| Crystal | Space group | Functional | N(E) within ~0.2 eV of EF [states/eV per atom] |
|---|---|---|---|
| La3ZnIn2 | P4/mmm | vdW-DF3-opt1 | 0.927 |